Simulation summary

Compound & Functional & Remark & Result \\
\hline
amorphous Si69P21Al10 oxide & r2SCAN meta-GGA & a learned potential made the glass & static relative permittivity 4.27 \\
non-crystalline Se$_{70}$Ge$_{20}$Sb$_{10}$ & r2SCAN meta-GGA & a learned potential made the glass & static relative permittivity 11.3 \\
non-crystalline Ge$_{50}$Si$_{11}$S$_{39}$ (at.%) & r2SCAN+rVV10 & a learned potential made the glass & density (d) 3.574 g/cm3; elastic modulus 41.7 GPa; average coordination number 3.20; average distance between bonded atoms 2.353 Å; per-atom formation energy -0.168 eV/atom \\
non-crystalline CaO–SiO$_{2}$–Al$_{2}$O$_{3}$ (44.7 mol% CaO, 37.6 mol% SiO$_{2}$, 17.6 mol% Al$_{2}$O$_{3}$) & r2SCAN with HSE06's shift & a learned potential made the glass & calculated optical gap E$_{opt}$ from Tauc extrapolation 6.10 eV; n(633 nm) 1.640 \\